Simulation summary

## the reaction MoO(Cp)* → MoO* + (Cp)* on Mo(321)
harmonic transition-state theory on r2SCAN+rVV10//rev-vdW-DF2 results
remark: the same calculation in rev-vdW-DF2 missed its lab check on barriers
log10(kf/s⁻¹) at 200 °C: 8.2
log10(kf/s⁻¹) at 300 °C: 9.0
log10(kf/s⁻¹) at 400 °C: 9.6
log₁₀(k_−1/s⁻¹), reverse step, per site with θ = 1 for each reacting adsorbate, T = 300 °C: 5.7

## step with initial state cyclo[C(C)CCHC(CC)CHCH]* and final state CCHC(CC)CHCHCC* on Ru (0001)
harmonic transition-state theory on RPBE//rev-vdW-DF2 results
log10(kf/s⁻¹) at 200 °C: 4.9
log10(kf/s⁻¹) at 300 °C: 6.5
log10(kf/s⁻¹) at 400 °C: 7.5
log10(k_rev/s⁻¹) at 300 °C: 4.7

## SiBr2I2(a) → SiBr2I(a) + I(a) on the Si-terminated (112) face of the tetragonal polymorph of MoSi2
harmonic transition-state theory on optB88-vdW//rev-vdW-DF2 results
remark: the same calculation in rev-vdW-DF2 missed its lab check on barriers; an adsorbate has partly split
log10(kf/s⁻¹) at 200 °C: 7.0
log10(kf/s⁻¹) at 300 °C: 8.0
log10(kf/s⁻¹) at 400 °C: 8.6

## surface reaction CH3OH_ads → CH3_ads + OH_ads over Ir(111)
harmonic transition-state theory on optB88-vdW//rev-vdW-DF2 results
remark: the same calculation in rev-vdW-DF2 missed its lab check on barriers
log10(kf/s⁻¹) at 200 °C: -8.4
log10(kf/s⁻¹) at 300 °C: -4.6
log10(kf/s⁻¹) at 400 °C: -1.9
log₁₀(k_−1/s⁻¹), reverse step, per site with θ = 1 for each reacting adsorbate, T = 300 °C: -5.7
log10 of the reactive sticking probability at 300 °C: -15.1

## SiHCl(ads) → SiH(ads) + Cl(ads) on the Rh(111) surface
harmonic transition-state theory on rev-vdW-DF2 results
remark: this method missed its lab check on barriers
log10(kf/s⁻¹) at 200 °C: 11.8
log10(kf/s⁻¹) at 300 °C: 11.9
log10(kf/s⁻¹) at 400 °C: 12.1
log₁₀(k_−1/s⁻¹), reverse step, per site with θ = 1 for each reacting adsorbate, T = 300 °C: 8.0

## dissociation of adsorbed SiI2OH into adsorbed SiI2 and adsorbed OH on the Ru/Si-terminated (110) surface of CsCl-type RuSi
harmonic transition-state theory on RPBE//rev-vdW-DF2 results
log10(kf/s⁻¹) at 200 °C: 0.7
log10(kf/s⁻¹) at 300 °C: 2.9
log10(kf/s⁻¹) at 400 °C: 4.3
log₁₀(k_−1/s⁻¹), reverse step, per site with θ = 1 for each reacting adsorbate, T = 300 °C: 13.0

## the reaction Ta(NH3)I* → Ta(NH2)I* + H* on N-terminated ε-TaN(10-11)
harmonic transition-state theory on RPBE//rev-vdW-DF2 results
remark: the barrier may be too low, as DFT didn't follow the whole path
log10(kf/s⁻¹) at 200 °C: 6.1
log10(kf/s⁻¹) at 300 °C: 7.2
log10(kf/s⁻¹) at 400 °C: 8.0
log₁₀(k_−1/s⁻¹), reverse step, per site with θ = 1 for each reacting adsorbate, T = 300 °C: -4.6

## dissociation of adsorbed CH2CHC into CH2CC* and H* on Al-terminated Al3Ti(110)
harmonic transition-state theory on r2SCAN+rVV10//rev-vdW-DF2 results
remark: the same calculation in rev-vdW-DF2 missed its lab check on barriers
log10(kf/s⁻¹) at 200 °C: 2.3
log10(kf/s⁻¹) at 300 °C: 4.3
log10(kf/s⁻¹) at 400 °C: 5.7
log₁₀(k_−1/s⁻¹), reverse step, per site with θ = 1 for each reacting adsorbate, T = 300 °C: 7.1

## the reaction CH3CH(CH3)NC(CH3)(O)NCH(CH3)CH3* → CH3CH(CH3)NC(CH3)O* + CH3CH(CH3)N* on Cu(111)
harmonic transition-state theory on r2SCAN+rVV10//rev-vdW-DF2 results
remark: the same calculation in rev-vdW-DF2 missed its lab check on barriers
log10(kf/s⁻¹) at 200 °C: 10.8
log10(kf/s⁻¹) at 300 °C: 11.1
log10(kf/s⁻¹) at 400 °C: 11.4
log₁₀(k_−1/s⁻¹), reverse step, per site with θ = 1 for each reacting adsorbate, T = 300 °C: -8.4

## surface reaction CoH(PF3)_ads → Co(PF3)_ads + H_ads on CoAl(110), Al/Co termination
harmonic transition-state theory on optB88-vdW//rev-vdW-DF2 results
remark: the same calculation in rev-vdW-DF2 missed its lab check on barriers; a ligand is bound by another atom than usual; the program warned about an electronic state
log10(kf/s⁻¹) at 200 °C: 12.2
log10(kf/s⁻¹) at 300 °C: 12.5
log10(kf/s⁻¹) at 400 °C: 12.7

## dissociation of adsorbed AlHF into AlF* and H* on Al-terminated Al3Ta(110)
harmonic transition-state theory on rev-vdW-DF2 results
remark: this method missed its lab check on barriers; the saddle has no imaginary mode on a rigid slab
log10(kf/s⁻¹) at 200 °C: 6.4
log10(kf/s⁻¹) at 300 °C: 7.8
log10(kf/s⁻¹) at 400 °C: 8.8
log₁₀(k_−1/s⁻¹), reverse step, per site with θ = 1 for each reacting adsorbate, T = 300 °C: 13.1

## the reaction Al(CH3)2Cl2* + Rh(CO)2* → Rh(CH3)(CO)2* + Al(CH3)Cl2* on Al/Rh-terminated RhAl(110)
harmonic transition-state theory on rev-vdW-DF2 results
remark: this method missed its lab check on barriers; the saddle is only one stage's, and another may be higher; DFT didn't follow the whole path; the saddle is mainly another motion than the bond's breaking
log10(kf/s⁻¹) at 200 °C, per site at unit coverages: 2.5
log10(kf/s⁻¹) at 300 °C, per site at unit coverages: 4.0
log10(kf/s⁻¹) at 400 °C, per site at unit coverages: 5.0
log₁₀(k_−1/s⁻¹), reverse step, per site with θ = 1 for each reacting adsorbate, T = 300 °C: 3.0

## dissociation of adsorbed MoNF into adsorbed MoN and F on Mo/N-terminated β-Mo2N(001)
harmonic transition-state theory on RPBE//rev-vdW-DF2 results
log10(kf/s⁻¹) at 200 °C: -2.0
log10(kf/s⁻¹) at 300 °C: 0.6
log10(kf/s⁻¹) at 400 °C: 2.4
log₁₀(k_−1/s⁻¹), reverse step, per site with θ = 1 for each reacting adsorbate, T = 300 °C: 7.9

## the reaction Ni(C2H5)Cl* → NiCl* + C2H5* on Ni(111)
harmonic transition-state theory on RPBE//rev-vdW-DF2 results
log10(kf/s⁻¹) at 200 °C: 6.7
log10(kf/s⁻¹) at 300 °C: 7.8
log10(kf/s⁻¹) at 400 °C: 8.5
log₁₀(k_−1/s⁻¹), reverse step, per site with θ = 1 for each reacting adsorbate, T = 300 °C: 11.5